Calculated properties

a free-standing (100) film of 6 cation layers cut from θ (C2/m) Al2O3, indexed on a 11.8 × 2.9 × 5.6 Å cell, 2×1 cell, with 3 H2O taken up on each face per 33 Å² cell by one-shot HSE06 on r2SCAN+rVV10 orbitals and geometries (remark: not checked against measurements) → relative energy (bulk R-3c corundum plus free H2O at 0 K taken as zero) 11.1 meV per cation, energy of the crystal that it was cut from relative to the bulk α (corundum, R-3c) phase 45.1 meV per cation